First-principles data

According to r2SCAN, the F(S)-H(i) complex in molybdenite (molybdenum disulfide) (P6_3/mmc, no. 194) (2H polytype, at the measured lattice, charge 0, Cs symmetry, local vibrational mode: the 2nd highest of 3) has a proportion of the vibrational mode's kinetic energy localised on the hydrogen of the defect of 0.94, a proportion of the vibrational mode's kinetic energy localised on the fluorine of the defect of 0.04 and a vibration angle of the defect's H atom with respect to the c-axis of 48 deg. At the r2SCAN+rVV10 level, ZnEt2 adsorbed on bare GaN(10-10) (coverage 0.55 per nm², intact) (remark: at best metastable, as a reacted form is lower in r2SCAN+rVV10) shows an adsorption-induced deformation energy of the surface of 0.25 eV, an E_def(adsorbate) of 0.75 eV, an E_int between the deformed adsorbate and surface of -2.63 eV and a nonlocal dispersion contribution to the adsorption energy of -0.47 eV. According to r2SCAN, an O atom (bonded to 1 In and 2 Ga at 1.83 to 2.10 Å) (the lower in coupling of 2 such) in amorphous InGaZnO4 with a low mass density of 4.75 g cm⁻³ (defect-free, quenched sample 6) (remark: such values missed their lab check; a learned potential made the glass) has an oxygen-17 quadrupolar coupling C_Q of 4.65 MHz and an asymmetry parameter η of the electric field gradient tensor of 0.64. At the ωB97M-V/SMD//B3LYP-D4 level, the aqueous-phase reaction in which HO2⁻ oxidizes the Ge-Ge bond of the germanium model cluster Ge(GeH3)2F-GeH3 (3 further explicit waters, etchant at 1 mol/L, multistep oxidation) (remark: this method missed its lab check; ωB97M-V's barriers for Ge and SiGe are far above those from measured etch rates) shows an activation free energy at 25 °C (largest rise from the reactants or any earlier minimum) of 85.7 kJ mol⁻¹, a log10(k_Eyring/s⁻¹) per bond at 25 °C with 1 mol/L etchant of -2.2 and a log10 of the bimolecular Eyring rate constant per bond (L mol⁻¹ s⁻¹, 25 °C, dilute limit) of -0.6.